1T-Se2Sn (P-3m1, #164), shear strain of +4.5% between the [11-20] and [1-100] directions | MACE-MPA-0+D3(BJ) (machine-learned potential) | strain energy per atom: 4.906 meV per atom | shear stress τ: 1.356 GPa
T-phase AgNbO3, (001) in-plane biaxial strain of +2%, no out-of-plane cell relaxation | MACE-MPA-0 (machine-learned potential) | strain energy per atom: 10.24 meV per atom | mean in-plane stress (negative in compression): 6.074 GPa